{"compound": "hexagonal TiGe", "space_group": "P-6m2", "method": "PBEsol", "lowest optical phonon at the zone centre (negative if imaginary) [cm⁻¹]": -51.96}
{"compound": "hexagonal zirconium(II) oxide", "space_group": "P-62m", "system": "+1.6% uniaxial strain along [1-100]", "method": "optPBE-vdW", "lowest optical phonon at the zone centre (negative if imaginary) [cm⁻¹]": 179.4}
{"compound": "CaAuGaAl2", "space_group": "I4mm", "method": "HSE06", "lowest optical phonon at the zone centre (negative if imaginary) [cm⁻¹]": 99.35}
{"compound": "hexagonal zirconium monotelluride", "space_group": "P-6m2", "system": "+0.75% uniaxial strain along [11-20]", "method": "HSE06", "lowest optical phonon at the zone centre (negative if imaginary) [cm⁻¹]": 207.9}
{"compound": "hexagonal PdSrSb", "space_group": "P-6m2", "system": "+2% uniaxial strain along [1-100]", "method": "r²SCAN", "lowest optical phonon at the zone centre (negative if imaginary) [cm⁻¹]": 89.93}
{"compound": "Nb5Al3", "space_group": "Cmmm", "system": "on the lattice of Nb5In3", "method": "r²SCAN", "lowest optical phonon at the zone centre (negative if imaginary) [cm⁻¹]": 121.4}
{"compound": "HfTiZn", "space_group": "P4/nmm", "method": "r²SCAN", "lowest optical phonon at the zone centre (negative if imaginary) [cm⁻¹]": 95.50}
{"compound": "tetragonal SnLa₄Se₃", "space_group": "I4/mmm", "system": "-0.8% uniaxial strain along [100]", "method": "PBEsol", "lowest optical phonon at the zone centre (negative if imaginary) [cm⁻¹]": 64.83}
{"compound": "orthorhombic cobalt monoboride", "space_group": "Pnma", "system": "+1.5% shear strain between [001] and [010]", "method": "HSE06", "lowest optical phonon at the zone centre (negative if imaginary) [cm⁻¹]": 193.5}
{"compound": "L12 Rh₃Zr", "method": "PBEsol", "lowest optical phonon at the zone centre (negative if imaginary) [cm⁻¹]": 157.2, "electron-phonon coupling constant λ": 0.388, "electrons' mean free path at 300 K [nm]": 7.463}
{"compound": "hexagonal MgBaOPo", "space_group": "P6₃mc", "system": "+2% biaxial strain in the (0001) plane", "method": "HSE06", "lowest optical phonon at the zone centre (negative if imaginary) [cm⁻¹]": 35.58}
{"compound": "tetragonal AgCoBa₂C", "space_group": "P4/mmm", "method": "PBEsol", "lowest optical phonon at the zone centre (negative if imaginary) [cm⁻¹]": 24.42}
{"compound": "Ca2IrCuN2", "space_group": "Pmmm", "method": "optB88-vdW", "lowest optical phonon at the zone centre (negative if imaginary) [cm⁻¹]": 55.22}
{"compound": "B19 PtNb", "method": "SevenNet-0 (machine-learned potential)", "lowest optical phonon at the zone centre (negative if imaginary) [cm⁻¹]": 62.62}
{"compound": "tetragonal Ga₄Re₃MnSi₄", "space_group": "I4mm", "system": "+3% uniaxial strain along [110]", "method": "PET-MAD-S 1.6 (machine-learned potential)", "lowest optical phonon at the zone centre (negative if imaginary) [cm⁻¹]": 98.17}
{"compound": "tetragonal GaZn₂Ca₃", "space_group": "P4/mmm", "system": "-1% biaxial strain in the (100) plane", "method": "r²SCAN", "lowest optical phonon at the zone centre (negative if imaginary) [cm⁻¹]": 86.48}